Calculated properties

Within PBEsol+DMFT, CoPdSi2 (cobalt palladium silicide) (#26) is found to have a highest long-lived on-site d-electron moment in the paramagnetic (PM) phase of 0.089 μ_B, an instantaneous d-shell moment (maximum over sites) of 1.315 μ_B and a quasi-particle mass in units of the bare band mass of 1.204.